Ga$_{4}$Nb$_{3}$Ti in Pmm2 was studied in DFT (PBEsol), where its lowest optical phonon at the zone centre (negative if imaginary) equals 58.63 cm⁻¹. Within DFT (PBEsol), AgSr$_{5}$ in P4/mmm (ε$_{biax}$ = +2% in the (100) plane) is found to have a volume of 44.8 Å³/atom. Within hybrid DFT (HSE06), MoNiCl$_{6}$ in R$\bar{3}$ is found to have a calculated band gap of 1.18 eV. Within GFN1-xTB (tight binding), GeSi4 in I-4m2 is found to have a volume of 22.4 Å³/atom.